DFT results

Task: estimate the PBEsol ΔSCF on r²SCAN+rVV10 geometries result for a C atom (in a molecule with no bond to the surface; bonded to 2 H, N and C) of intact adsorbed BuNH2 on amorphous SiO₂ with 4.1 OH groups/nm² (surface coverage 0.69 nm⁻²) (remark: not checked against measurements; one small patch, and a learned potential made the glass; the surface is metastable, as it has a lower form).
Answer: core-level C 1s binding-energy shift (relative to C bonded to 2 H, N and C in gaseous BuNH2) 0.04 eV

Q: What does PBEsol ΔSCF on r²SCAN+rVV10 geometries give for a C atom (in C2H6N; bonded to 3 H and N; one of 2 alike) of reacted Ta(NMe2)5 (split into C8H24N4Ta (on Mo) and C2H6N (on Mo)) on Mo(110) (clean surface) (surface coverage 0.89 nm⁻²) (remark: not checked against measurements; other products may be lower)?
A: The C 1s core-electron binding energy shift ΔCEBE relative to C with 3 H and N as bonded neighbours in Ta(NMe2)5 vapour, after adding the work function of the surface without the adsorbate is -0.49 eV.

Q: What does PBEsol ΔSCF on r²SCAN+rVV10 geometries give for a C atom (bonded to O and 2 C; one of 2 alike) of intact adsorbed acetylacetone (enol) on amorphous Al₂O₃ surface at a coverage of 7.2 F atoms per nm² (surface coverage 0.90 nm⁻²) (remark: not checked against measurements; one small patch, and a learned potential made the glass; the surface is metastable, as it has a lower form; less sure, as electrons probably drifted into a level that the hole pulls down)?
A: The C 1s CLS (ref. C in gas-phase acacH, bonded to O and 2 C, heavy-neighbour distances 1.25, 1.43 and 1.50 Å) is 0.97 eV.

Task: estimate the r²SCAN ΔSCF on r²SCAN+rVV10 geometries result for a C atom (in C5HF6O2; bonded to H and 2 C) of reacted hexafluoroacetylacetone (enol) (split into C5HF6O2 (on Hf) and H (on O)) on hydroxylated monoclinic HfO₂(1̄11) surface (2.3 terminal OH/nm², 2.3 bridging OH/nm²) (surface coverage 0.76 nm⁻²) (remark: not checked against measurements; other products may be lower).
Answer: C 1s binding energy shift vs. C bound to H and 2 C in gaseous hexafluoroacetylacetone -1.67 eV, initial-state part of the C 1s shift (relative to C bonded to H and 2 C in gaseous Hhfac) -0.41 eV and final-state (screening) part of the C 1s shift (relative to C bonded to H and 2 C in gaseous Hhfac) -1.26 eV

Task: estimate the PBEsol ΔSCF on r²SCAN+rVV10 geometries result for a C atom (in C2H6N; bonded to 3 H and N; one of 2 alike) of reacted SiH(NMe2)3 (split into C4H13N2Si (on Si) and C2H6N (on Si)) on bare Si(100), with buckled dimers (p(2×2)) (coverage 0.85 per nm²) (remark: not checked against measurements; other products may be lower).
Answer: C 1s core-level shift relative to C bonded to 3 H and N in gas-phase SiH(NMe2)3 -0.52 eV

Q: What does r²SCAN ΔSCF on r²SCAN+rVV10 geometries give for a C atom (in C6H12; bonded to H and 2 C, and to Ru of the surface; C-C 1.49 to 1.54 Å, C-surface Ru 2.17 Å) of reacted 3-hexyne (turned into C6H11 (with H from the slab, on H and Ru)) on Ru(0001), with a full layer of H in fcc hollows (coverage 0.99 per nm²) (remark: not checked against measurements; other products may be lower)?
A: The core-level C 1s binding-energy shift (relative to C bonded to 2 C in gaseous hexyne, after adding the adsorbate-free surface's work function) is -1.26 eV, the initial-state part of the C 1s shift (relative to C bonded to 2 C in gaseous hexyne, after adding the adsorbate-free surface's work function) is 2.06 eV and the final-state (screening) part of the C 1s shift (relative to C bonded to 2 C in gaseous hexyne, after adding the adsorbate-free surface's work function) is -3.32 eV.

Task: estimate the RPBE ΔSCF on r²SCAN+rVV10 geometries result for a C atom (bonded to 3 H and In; one of 3 alike) of intact adsorbed InMe3 on Ir(111) surface with a 1/4 ML (2×2) oxygen overlayer in fcc hollow sites (surface coverage 0.98 nm⁻²) (remark: not checked against measurements; at best metastable, as a reacted form is lower).
Answer: work-function-corrected C 1s BE shift (adsorbate-free surface Φ added) relative to C coordinated to 3 H and one In in trimethylindium (TMI) vapor -1.83 eV

Q: What does PBEsol ΔSCF on r²SCAN+rVV10 geometries give for a C atom (bonded to 2 H, O and C; one of 4 alike) of intact adsorbed Si(OEt)4 on CoSi₂(111) without adsorbates, its outer trilayer consisting of one Co plane between two Si planes (surface coverage 0.91 nm⁻²) (remark: not checked against measurements)?
A: The core-level C 1s binding-energy shift (relative to C bonded to 2 H, O and C in gaseous Si(OEt)4, after adding the adsorbate-free surface's work function) is -0.43 eV.

Q: What does PBEsol ΔSCF on r²SCAN+rVV10 geometries give for a C atom (bonded to 3 H and Al) of intact adsorbed AlMe2Cl on adsorbate-free β-Si₃N₄(0001) (surface coverage 0.67 nm⁻²) (remark: not checked against measurements; the surface is metastable, as it has a lower form; at best metastable, as a reacted form is lower)?
A: The C 1s XPS chemical shift vs. gas-phase Al(CH3)2Cl (its C bonded to 3 H and Al) is 0.19 eV.